First-principles data

Compound & Symmetry & System & Functional & Remark & Seebeck coefficient (1e+18 cm⁻³ doping, 300 K) [uV/K] & Seebeck coefficient (1e+19 cm⁻³ doping, 300 K) [uV/K] & Seebeck coefficient (1e+20 cm⁻³ doping, 300 K) [uV/K] & Seebeck coefficient (1e+21 cm⁻³ doping, 300 K) [uV/K] \\
\hline
AuInSe2 & I-42m & electron transport & r²SCAN with spin–orbit coupling & - & -383 & -196 & -80 & -34 \\
ordered BiTe0.5S2.5 & Cmcm & positive charge carriers (holes) & r²SCAN with spin–orbit coupling & The undoped crystal's own electrons and holes change the coefficient by 10 μV/K or more up to 10¹⁹ per cm³ at 600 K and up to 10²⁰ at 900 K, and the second set's often at heavier doping and lower temperature too. Those values, of which some even have their sign reversed, hang on the gap, and on giving electrons and holes the same relaxation time. r2SCAN usually makes a gap too narrow. HSE06 gives these bands a gap of 0.59 eV & 571 & 377 & 191 & 40 \\
CaSnTeO6 & P312 & positive charge carriers (holes) & r²SCAN with spin–orbit coupling & The holes are so heavy that they may hop rather than move in bands, which the calculation assumes & 752 & 553 & 357 & 174 \\
Na3BiO3 & I-43m & holes & HSE06 with spin–orbit coupling & The holes are so heavy that they may hop rather than move in bands, which the calculation assumes & 823 & 625 & 426 & 224 \\